{"formula": "orthorhombic IrCuZn₂", "sg": "Pmmn", "case": "193Ir Mössbauer effect", "xc": "r2SCAN", "quadrupole splitting ΔEQ of Ir [mm/s]": -0.87, "main component Vzz of the EFG tensor at Ir [×10²¹ V/m²]": -5.60, "η of the EFG at Ir": 0.21}
{"formula": "hexagonal Zr₂Ir₃Al", "sg": "P6₃/mmc", "case": "193Ir Mössbauer effect", "xc": "r2SCAN", "quadrupole splitting ΔEQ of Ir [mm/s]": -3.83, "main component Vzz of the EFG tensor at Ir [×10²¹ V/m²]": -23.7, "η of the EFG at Ir": 0.56}
{"formula": "rhombohedral Sc₄Ni₂RhAu", "sg": "R-3m", "case": "197Au Mössbauer effect", "xc": "r2SCAN", "quadrupole splitting ΔEQ of Au [mm/s]": -0.16, "main component Vzz of the EFG tensor at Au [×10²¹ V/m²]": -1.50, "η of the EFG at Au": 0.00}
{"formula": "Tm2Au2Sn", "sg": "P42/mnm", "case": "197Au Mössbauer spectrum", "xc": "r2SCAN", "quadrupole splitting ΔEQ of Au [mm/s]": 1.09, "main component Vzz of the EFG tensor at Au [×10²¹ V/m²]": 8.95, "η of the EFG at Au": 1}
{"formula": "orthorhombic Mg₂CoIrGe₂", "sg": "Ibam", "case": "193Ir Mössbauer effect", "xc": "r2SCAN", "quadrupole splitting ΔEQ of Ir [mm/s]": 1.95, "main component Vzz of the EFG tensor at Ir [×10²¹ V/m²]": 12.6, "η of the EFG at Ir": 0.15}
{"formula": "SrAu2ZnAl", "sg": "I-4m2", "case": "197Au Mössbauer spectrum", "xc": "r2SCAN", "quadrupole splitting ΔEQ of Au [mm/s]": 1.01, "main component Vzz of the EFG tensor at Au [×10²¹ V/m²]": 9.37, "η of the EFG at Au": 0.36}
{"formula": "orthorhombic Ni₁₄PtAu", "sg": "Amm2", "case": "197Au Mössbauer effect", "xc": "r2SCAN", "quadrupole splitting ΔEQ of Au [mm/s]": -1.35, "main component Vzz of the EFG tensor at Au [×10²¹ V/m²]": -12.4, "η of the EFG at Au": 0.43}
{"formula": "Pd5Cu6Au", "sg": "Cmmm", "case": "197Au Mössbauer spectrum", "xc": "r2SCAN", "quadrupole splitting ΔEQ of Au [mm/s]": 0.02}
{"formula": "PtAuAl2", "sg": "P4mm", "case": "197Au Mössbauer spectrum", "xc": "r2SCAN", "quadrupole splitting ΔEQ of Au [mm/s]": -1.89, "main component Vzz of the EFG tensor at Au [×10²¹ V/m²]": -17.8, "η of the EFG at Au": 0.00}
{"formula": "orthorhombic BaIrSb₂", "sg": "Cmcm", "case": "193Ir Mössbauer effect", "xc": "r2SCAN+rVV10", "quadrupole splitting ΔEQ of Ir [mm/s]": -1.07, "main component Vzz of the EFG tensor at Ir [×10²¹ V/m²]": -6.56, "η of the EFG at Ir": 0.59}
{"formula": "monoclinic Sr₄IrGa", "sg": "C2/c", "case": "193Ir Mössbauer effect", "xc": "r2SCAN", "quadrupole splitting ΔEQ of Ir [mm/s]": -4.08, "main component Vzz of the EFG tensor at Ir [×10²¹ V/m²]": -26.3, "η of the EFG at Ir": 0.17}
{"formula": "trigonal Y₃Ir₂", "sg": "P-3m1", "case": "193Ir Mössbauer effect", "xc": "r2SCAN", "quadrupole splitting ΔEQ of Ir [mm/s]": -1.29, "main component Vzz of the EFG tensor at Ir [×10²¹ V/m²]": -8.37, "η of the EFG at Ir": 0.00}